Calculated properties

Calculations on a nanosheet of MoSSe (2L, parallel, top-layer Se over bottom-layer S) with DFT-r2SCAN (remark: doubtful) yield an E_vac − E_CBM of 5.14 eV. Calculations on a sheet of GaS (two layers, turned 180°, S over Ga) with PBE+D3(BJ) yield an E_vac − E_CBM of 3.91 eV. Calculations on a sheet of SnSb2Te4 (two layers, parallel, Te over a deeper Te) with DFT-r2SCAN yield an E_vac − E_CBM of 4.24 eV. Calculations on a nanosheet of SnBiSbTe4 (bilayer, parallel stacking, Te above subsurface Te) with WC (remark: doubtful) yield an E_vac − E_CBM of 4.48 eV.